DFT results

r2SCAN meta-GGA predicts that a hydroxyl's H at interstitial H (charge +1) in gallium zinc oxide (amorphous, 2 Ga per 1 Zn) (remark: such values missed their lab check, which had only other elements; a learned potential made the glass; some sites include a lasting rearrangement of the glass) has a ²H nuclear quadrupole coupling constant C_Q for H on O coordinated to 1 Ga and 2 Zn (mean absolute value, 8 sites) of 0.248 MHz.
r2SCAN+rVV10 gives layered hexagonal (held flat) Al0.75Sc0.25N with Zr on 6.25% of the cation sites and compensating vacancies on 2.08% of the cation sites (clamped to the wurtzite phase's (0001) plane at -2% biaxial strain, one quasi-random Al32Sc12Zr3N48 cell) a Bader charge of Al (average) of 2.51 e, a Bader charge of Sc (average) of 1.85 e, a Bader charge of Zr (average) of 2.30 e and a Bader charge of N (average) of -2.28 e.
r2SCAN meta-GGA gives C on O's site next to Sr on Hf's site in HfO2 (Pca21) (in its lowest form at each charge) (remark: not checked against measurements) a defect relaxation volume in charge state +1 at EF = E_VBM of 15.8 Å3 and a relaxation volume (charge state +1, electron reservoir at the CBM) of 17.5 Å3.
PW6B95-D3(BJ)//ωB97X-D3(BJ) gives the gas-phase abstraction Ti(N(CH3)2)2Cl2 + Cl → Ti(CH3NCH2)(N(CH3)2)Cl2 + HCl (remark: the same calculation in ωB97M-V missed its lab check on transition metals' reaction enthalpies) a 298 K reaction enthalpy of -112.1 kJ/mol.
r2SCAN+rVV10 predicts that one adsorbed N atom on an Rh(100) substrate (remark: the program warned about an electronic state) has a shortest distance to an Rh atom at the transition state of the lowest-barrier hop of 1.79 Å, a vertical distance above the clean surface's outermost atom at the saddle of the minimum-barrier hop of 1.24 Å, a net atomic charge from Bader analysis at the saddle of the easiest hop of -0.63 e and a magnitude of the adatom's Hirshfeld spin moment at the transition state of the lowest-barrier hop of 0.00 μB.
r2SCAN on PBEsol geometries gives random substitution of copper by palladium in Cu (Fm-3m, #225) (N_defects/N_sites = 5.8/100) a N(EF) of 0.28 states/(eV atom).
HSE06 + one-dimensional multiphonon theory gives H_i–O_N in wurtzite GaN (total spin moment of 1 μB in the +1 charge state and 0 μB in the 0 charge state, with a metastable structure in the 0 charge state) (remark: one charge is never the lowest (negative U); the pair isn't bound at some charges; such values missed their lab check badly, and real capture can be far faster) a direct nonradiative multiphonon electron capture cross section at T = 150 K, initial charge state +1 of 5.2e-14 cm².
r2SCAN-D4/SMD//B3LYP-D4 gives the reaction in which HF cleaves the Hf–N bond of HfF3-NH2, a model fragment of an oxidised hafnium nitride surface, in an aqueous medium (with 3 extra explicit water molecules and 1 M etchant, route where the new group first attaches to the metal) (remark: this method missed its lab check; includes the metal's uptake of water; the metal may hold too few waters) a Gibbs free energy of the reactant complex relative to the separated reactants at 25 °C of -159.6 kJ/mol, a relative Gibbs energy of TS1 (Hf-F bond forming and H transfer, 25 °C, separated reactants taken as zero) of -113.6 kJ/mol, a relative free energy of the pre-cleavage intermediate carrying a new non-aqua ligand on the metal (25 °C, sum of isolated reactants set to zero) of -193.0 kJ/mol, a relative free energy of TS2 at 25 °C (Hf-N cleavage, separated reactants taken as zero) of -147.1 kJ/mol and a relative free energy of the product complex (PC) at 25 °C, with the sum of the isolated reactants set to zero of -204.3 kJ/mol.
LC-ωPBE-D3(BJ)/SMD//B3LYP-D4 with no outer waters predicts that the reaction [Fe(H2O)6]³⁺ + C4H2O4²⁻ ⇌ [Fe(C4H2O4)(H2O)4]⁺ + 2 H2O in aqueous solution (ligand, in any protonation state: maleate) (remark: the same calculation in ωB97M-V/SMD missed its lab check; the method's mean absolute error on like measurements is 10.4 log units) has a log10 of the complex formation constant at 25 °C of 25.1.
r2SCAN meta-GGA predicts that Fe_Ga–C_O in β-Ga2O3 (C2/m, #12) (ground-state structure at each charge state q) (remark: the pair may not be bound; the supercell may bias an open shell's anisotropy; not checked against measurements) has a lowest principal elastic dipole moment at charge 0 (positive sign: defect expands the lattice) of -3.9 eV, a middle principal value of the elastic dipole tensor Pij at q = 0 (positive = expands the crystal) of 10.6 eV and a largest principal value of the elastic dipole tensor in charge state 0 (positive for lattice expansion) of 13.1 eV.
HSE06 hybrid DFT predicts that Ta_Al in alpha-Al2O3 (charge -1, spin 3/2, about C3 symmetry, nucleus: Al with 6 O at 1.79 to 2.01 Å, 3.24 Å from the atom with the most spin, mean of 3 alike) (remark: the isotropic part lacks core polarization) has an aluminum-27 A-tensor principal value closest to zero of 3.88 MHz, an intermediate-magnitude principal value of the ²⁷Al hyperfine tensor of 4.51 MHz and a largest-magnitude principal value of the ²⁷Al hyperfine tensor of 5.57 MHz.
r2SCAN meta-GGA gives Y- and Mo-codoped o-HfO2 (Pca2₁), Y at 12.5% and Mo at 6.25% of the cation sublattice (zero stress, one Hf26Y4Mo2O64 special quasirandom structure (SQS)) (remark: not checked against measurements) a Hill average of the bulk modulus, KH of 180 GPa and an arithmetic mean of the Voigt and Reuss shear moduli of 97 GPa.
r2SCAN + harmonic transition-state theory gives a near-interface As dangling-bond trap with Al, Ga and In back bonds (one of each) for Al2O3 on As-terminated In0.5Ga0.5As(001) (1.0 Å into the In0.5Ga0.5As from interface 2, the lower As-terminated (001) face of In0.5Ga0.5As against Al2O3, total charge -1, reaction: As-H → bare As + H in a nearby bond) (remark: one path at one site in one model; the bonds that change differ from those named; only H's modes are counted, with one too many at the saddle; no tunnelling; not checked against measurements) a KIE (kH/kD) of the forward reaction at 125 °C of 1.6, a KIE (kH/kD) of the forward reaction at 400 °C of 1.3, a factor by which the reverse reaction is faster with hydrogen than with deuterium at 125 °C of 1.6 and a factor by which the reverse reaction is faster with hydrogen than with deuterium at 400 °C of 1.3.
transition-state theory on rev-vdW-DF2//r2SCAN+rVV10 gives the etch step (*N)SiF3 + HF(g) + H2O(g) → *NH + H2O(g) + SiF4(g) (HF breaking the last Si-N back bond, with H2O as the proton's relay; once the site has reacted with 2 HF; the site also has a dative bond) on Si3N4(0001) (β phase) covered by NH2 at 6.0 per nm² and NH at 6.0 per nm² (1.50 nm^2 surface supercell) (remark: r2SCAN+rVV10 missed its lab check on barriers; the reference surface relaxed to a lower form) a log10(k/s⁻¹) from the adsorbed state at 25 °C of -6.5, a log10(k/s⁻¹) from the adsorbed state at 250 °C of 1.8 and a log10(k/s⁻¹) from the adsorbed state at 600 °C of 6.2.
HISS predicts that an oxygen vacancy close to the Si(001)–SiO2 interface in structural model 3 (interface 1, depth 4.2 Å into a-SiO2, 2 silicon neighbors) (remark: one site in one model; the same calculation in HSE06 missed its lab check) has an effective correlation energy U for defect charge q = +1 of -2.13 eV.
RPBE on r2SCAN geometries predicts that dissolved Bi in Al3Sc (Pm-3m) (rich limits set by the pure elements or spontaneous vacancies, ignoring other compounds) (remark: the same calculation in r2SCAN missed its lab check) has an activation energy for Al-vacancy-mediated diffusion at equilibrium under Al-rich conditions, referenced to the most stable site of 1.89 eV and a Q (V_Al mechanism, equilibrium, Sc-rich, from the most stable site) of 1.31 eV.